Calculated properties

According to DD-PBE0 on HSE06 geometries, the yttrium–vacancy complex (Y_Al–V_Al) in w-aluminum nitride (charge -1, spin 1, about Cs symmetry, nucleus: Al with 4 N at 1.78 to 1.92 Å, 3.14 Å from the atom with the most spin, mean of 2 alike) (remark: the isotropic part lacks core polarization) has an isotropic ²⁷Al hyperfine coupling a of -2.99 MHz and an axial ²⁷Al hyperfine coupling b (A∥ = a + 2b) of 0.37 MHz.